At the PW91 level, zincblende gallium phosphide (F-43m) shows a computed smallest direct gap of 1.836 eV. Experiment gives it a smallest direct gap of 2.78 eV (zincblende, 300 K).
According to PET-OMat-S (machine-learned potential), S (sulfur) (P3221) has a lowest optical phonon at the zone centre (negative if imaginary) of 27.71 cm⁻¹.
According to LDA, PbGe (R-3m) has a density of states within about 0.2 eV of the Fermi level of 0.463 states/eV per atom and a mean Fermi velocity of 9.722 10⁵ m/s.
At the PBE0@PBE level, Ir2Se3 (Pbcn) (-1.5% biaxial strain in the (001) plane) shows a computed smallest direct gap of 1.720 eV.